Within DFT-r2SCAN, La6PdSn2 [P-62m] is found to have a volume of 32.4 A^3/atom.

Pt12AgGa3 [P4/mmm] was studied in DFT-r2SCAN, where its volume equals 15.1 A^3/atom.

CsZnVCl6 [C2] was studied in r2SCAN+U+rVV10, where its volume equals 29.4 A^3/atom.

Within DFT-r2SCAN, monoclinic Y4As2PSe [No. 10] is found to have a volume of 24.0 A^3/atom.

Within DFT-r2SCAN, monoclinic Mn2Sr2Si2C [No. 12] is found to have a volume of 19.2 A^3/atom.

rhombohedral Bi6SbO12 [No. 148] was studied in DFT-r2SCAN, where its volume equals 15.3 A^3/atom.

monoclinic UMnLi2Cl8 [No. 10] was studied in r2SCAN+U+rVV10, where its volume equals 23.5 A^3/atom.

orthorhombic AlTlCs2As2 [No. 72] was studied in r2SCAN+rVV10, where its volume equals 32.9 A^3/atom.

trigonal OsCoRaO6 [No. 149] was studied in r2SCAN+U, where its volume equals 14.6 A^3/atom.

Within r2SCAN+U, monoclinic K2VCO7P [No. 11] is found to have a volume of 15.0 A^3/atom.

orthorhombic InPd5Mg2 [No. 55] was studied in DFT-r2SCAN, where its volume equals 15.8 A^3/atom.

monoclinic Sc4SbPTe2 [No. 10] was studied in DFT-r2SCAN, where its volume equals 23.8 A^3/atom.